DFT results

At the DD-PBE0 on r²SCAN geometries level, interstitial Mo in amorphous GeSe2 (ground-state site in each structural model, averaged over models) (remark: not checked against measurements; a learned potential made the glass; the guest binds to a flaw of the glass in some cells) shows a (+/2+) double donor level above the valence band of 0.22 eV and a (0/+) donor level above the valence band of 0.76 eV.
According to ωB97M-V//ωB97X-D3(BJ), the gas-phase ion-pair formation e⁻ + CHFI → CHI⁺ + F⁻ + e⁻ (remark: not checked against measurements) has a thermochemical onset at 0 K of 10.15 eV.